Within r²SCAN-D4/SMD//B3LYP-D4, the aqueous reaction HF + [Si(OH)3(OAl(OH)3)]⁻ → Si(OH)4 + [AlF(OH)3]⁻ (solutes in molecular (undissociated) form, 1 M in pure water, implicit solvation only) (remark: checked against only a few measurements; the continuum hydrates HF too weakly; continuum solvation is poor at so high a charge) is found to have a Gibbs energy of reaction at 25 °C of -41.3 kJ/mol. Within HSE06 on r²SCAN geometries, an O atom (bonded to 1 In, 1 Ga and 1 Zn; 2.53 Å from the defect) at interstitial H (charge -1; as a hydroxyl; nearest metals Ga at 2.5 Å, Ga at 2.6 Å, In at 2.8 Å, Ga at 3.1 Å and Ga at 3.1 Å) in amorphous In-Ga-Zn-O (In:Ga:Zn = 2:1:1) (remark: such values missed their lab check; a learned potential made the glass; it may ionize in a larger cell; metals trap two of the electrons, and in HSE06 such forms are almost never as stable as charge +1; includes a lasting rearrangement of the glass) is found to have a quadrupole coupling C_Q of ¹⁷O of 5.02 MHz. Interstitial Mo (Mo(i)) diffusion in 4H-silicon carbide (path: the lowest for long-range travel within one plane, charge +1) was studied in hybrid DFT (HSE06) (remark: a rival form or path lies close; the supercell may bias an open shell's anisotropy; not checked against measurements), where its slope of the migration barrier with tensile biaxial strain in the (001) plane equals -19 meV/%, its slope of the migration barrier with tensile strain under uniaxial stress along [100] (minimum over orientations) equals -68 meV/% and its slope of the migration barrier with tensile strain under uniaxial stress along [100] (maximum over orientations) equals 54 meV/%. Within ωB97M-V//ωB97X-D3(BJ), S⁻ formation from gas-phase MoOS⁻ by neutral loss of MoO (remark: not checked against measurements) is found to have a dissociation energy at 0 K of 4.94 eV. Within r²SCAN-D4//ωB97X-D3(BJ), the gas-phase dissociative ionization e⁻ + WCl5(SMe) → WCl4(SMe) + Cl⁺ + 2 e⁻ (remark: not checked against measurements) is found to have a thermochemical threshold energy at 0 K of 15.15 eV. Within HSE06 on r²SCAN geometries, an In atom (bonded to 5 O; to 6 O without the defect; 2.54 Å from the defect) at an O vacancy (charge 0; the missing O was bonded to 2 In and 1 Ga; nearest metals Ga at 1.7 Å, In at 2.0 Å, In at 2.5 Å, Zn at 2.9 Å and In at 3.0 Å) in non-crystalline InGaZnO4 formed by cooling at 270 kelvin per picosecond (remark: such values missed their lab check, which had only other elements; a learned potential made the glass) is found to have a quadrupole coupling C_Q of ¹¹⁵In of 289 MHz. interstitial-type O defect in an electrode/dielectric/electrode stack of TiN(001) and amorphous Ta2O5 with 5.2 more O per square nanometre (depth in electrode 2.3 Å (from interface 1), sheet density 8.6×10¹³ cm⁻²) was studied in DFT (PBEsol) (remark: one site in one model; the defect moves or rebonds away from this site), where its Bader charge of the O atom equals -1.36 e. An O atom (neighbours Zn at 1.90 Å (which has 3 O), Zn at 1.92 Å (4 O), Zn at 2.01 Å (4 O), Zn at 2.04 Å (4 O); 2.4 Å from the defect) at an O vacancy (charge +2; the missing O was bonded to 4 Zn; nearest metals Zn at 1.9 Å, Zn at 2.3 Å, Zn at 2.3 Å, Zn at 2.6 Å and Zn at 3.1 Å) in amorphous In-Zn oxide (In:Zn = 1:5) was studied in r²SCAN ΔSCF (remark: not checked against measurements; a learned potential made the glass; without the cell's charged background, about 0.2 eV higher per unit of positive charge), where its core-level O 1s binding-energy shift (relative to its element's mean in the defect-free film) equals -0.03 eV. Within hybrid DFT (HSE06), N at the O position (N(O)) in beta-gallium oxide (charge +2, spin 1/2, on the O site with 3 Ga at a mean 1.91 Å, about C1 symmetry, nucleus: O with 1 N at 1.35 Å and 1 Ga at 1.96 Å, 1.35 Å from the atom with the most spin) is found to have an isotropic ¹⁷O hyperfine coupling a of -28.9 MHz, an axial ¹⁷O hyperfine coupling b (A∥ = a + 2b) of -43.6 MHz, a quadrupole coupling eQVzz/h of ¹⁷O of -11.2 MHz, a field-gradient asymmetry η of 0.19, a net spin on the atom (in its Voronoi cell) of 0.239 electrons and a net s spin on the atom (in its PAW sphere) of 0.005 electrons. Within HSE06 (relaxed in HSE06), oxygen interstitial (O_i) in a-In-Ga-Zn-O with In:Ga:Zn = 10:1:1 (site-averaged, E_F at the CBM, relative to ½O2) (remark: a learned potential made the glass; not checked against measurements, and a related check on crystals missed) is found to have a formation energy (charge 0) of 0.91 eV, a formation energy (charge -1) of 0.64 eV and a formation energy (charge -2) of -0.31 eV. Within rev-vdW-DF2, chain-C6 adsorbed on Si-terminated tetragonal MoSi2(112) (chain-C6: a chain of bare carbon atoms) (remark: this method missed its lab check) is found to have a formation energy (against CH4(g) and H2(g)) of 9.84 eV. Within r²SCAN with HSE06 band edges, Sb at the La position (Sb(La)) in rhombohedral perovskite lanthanum aluminate (under the most favourable growth conditions for the dopant, Δμ_Sb = 0 eV and Δμ_La = -6.18 eV relative to the elemental phases) (remark: not checked against measurements) is found to have a formation energy with Fermi level at valence band top (charge +2) of -1.40 eV, a formation energy with Fermi level at valence band top (charge +1) of 0.19 eV, a formation energy with Fermi level at valence band top (charge 0) of 1.38 eV and a formation energy with Fermi level in mid gap of 1.38 eV.